Calculated properties

monoclinic Li3 Ni7 (C2/m, monoclinic) by MACE-MPA-0 (machine-learned potential) → formation enthalpy 0.0 eV atom⁻¹
tetragonal Fe2 In1 Ti1 (P4/mmm, tetragonal) by HSE06 (remark: doubtful: it includes the strain energy of another functional's geometry) → formation enthalpy -0.1 eV atom⁻¹
IrTi4Al5 (P4/mmm) by LDA (remark: doubtful: it includes the strain energy of another functional's geometry) → formation enthalpy -0.5 eV atom⁻¹
trigonal Ba3 Bi2 O9 Sc1 (P-3m1, trigonal) by r2SCAN → formation enthalpy -2.5 eV atom⁻¹
K2PbSnGeSe4 (Cm) by mBEEF (remark: doubtful: it includes the strain energy of another functional's geometry) → formation enthalpy -0.7 eV atom⁻¹
cubic Cd1 O6 Re1 Sr2 (Fm-3m, cubic) by PBEsol → formation enthalpy -2.1 eV atom⁻¹
triclinic Ag1 In1 P2 S5 Se1 (P1, triclinic) by PET-MAD-S 1.6+D3(BJ) (machine-learned potential) → formation enthalpy -0.5 eV atom⁻¹
monoclinic Ba2 O3 Sr1 (C2/m, monoclinic), C2/m configuration by PBEsol → formation enthalpy -2.7 eV atom⁻¹
orthorhombic Ag1 F2 Li1 (Pmma, orthorhombic) by vdW-DF3-opt2 → formation enthalpy -1.8 eV atom⁻¹
cubic Au4 Li1 Sn1 (F-43m, cubic) by PET-OMat-S (machine-learned potential) → formation enthalpy -0.2 eV atom⁻¹
monoclinic C16H28N2O2Zn (C2, monoclinic) by rVV10 → formation enthalpy -0.3 eV atom⁻¹
tetragonal Cr1 Hf4 N4 (I4/m, tetragonal) by BLYP (remark: doubtful: it includes the strain energy of another functional's geometry) → formation enthalpy -1.5 eV atom⁻¹
CuW3 (Immm) by PET-OMAD-S (machine-learned potential) → formation enthalpy 0.3 eV atom⁻¹
orthorhombic Bi1 Li1 Mn1 O1 (Pmma, orthorhombic) by WC → formation enthalpy -1.0 eV atom⁻¹
trigonal Au1 Cu1 In2 Sn4 (P3m1, trigonal) by PET-MAD-S 1.6 (machine-learned potential) → formation enthalpy 0.0 eV atom⁻¹
trigonal Hf3 N6 Ta1 Zr2 (P3m1, trigonal) by HSE06 → formation enthalpy -1.7 eV atom⁻¹
ZrRhGa (Pnma) by PBEsol → formation enthalpy -0.8 eV atom⁻¹
Pb3Zn2S5 (R3m) by LDA (remark: doubtful: it includes the strain energy of another functional's geometry) → formation enthalpy -0.6 eV atom⁻¹
tetragonal Pd8 Ta1 (I4/mmm, tetragonal) by SevenNet-0 (machine-learned potential) → formation enthalpy -0.3 eV atom⁻¹
monoclinic H8 Sn1 Sr2 (C2/m, monoclinic) by PET-MAD-S 1.6+D3(BJ) (machine-learned potential) → formation enthalpy -0.2 eV atom⁻¹
monoclinic Ag1 Al2 Cu4 Ni5 (Cm, monoclinic) by MACE-MPA-0 (machine-learned potential) → formation enthalpy -0.2 eV atom⁻¹
trigonal Ag2 As4 Sr3 Zn2 (P-3m1, trigonal) by optPBE-vdW → formation enthalpy -0.7 eV atom⁻¹
monoclinic Ba2 La1 Nb1 O6 (C2/m, monoclinic) by PBEsol → formation enthalpy -3.1 eV atom⁻¹
hexagonal C3 Ga1 Hf4 (P63/mmc, hexagonal) by OFR2 (remark: doubtful: it includes the strain energy of another functional's geometry) → formation enthalpy -1.0 eV atom⁻¹
Sc2TeS (R-3m) by HSE06 → formation enthalpy -1.7 eV atom⁻¹
hexagonal Al1 Ce1 Ni1 (P-62m, hexagonal) by r2SCAN+rVV10 → formation enthalpy -0.5 eV atom⁻¹
Cd3Be2Se4Te (R3m) by r2SCAN → formation enthalpy -0.6 eV atom⁻¹
tetragonal Co2 Fe1 Pt1 (P4/mmm, tetragonal) by vdW-DF-cx (remark: doubtful: it includes the strain energy of another functional's geometry) → formation enthalpy -0.1 eV atom⁻¹
tetragonal Cu1 Pb4 Se2 Te3 (I4mm, tetragonal) by r2SCAN → formation enthalpy -0.3 eV atom⁻¹
tetragonal Al2 Pb1 Rb2 Sn1 (P4mm, tetragonal) by r2SCAN → formation enthalpy -0.2 eV atom⁻¹
orthorhombic Mo4 Nb1 Ru1 (Cmmm, orthorhombic) by SevenNet-0 (machine-learned potential) → formation enthalpy -0.1 eV atom⁻¹
tetragonal Ga1 Mn1 Sr1 (P4/nmm, tetragonal) by r2SCAN (remark: doubtful: it includes the strain energy of another functional's geometry) → formation enthalpy -0.3 eV atom⁻¹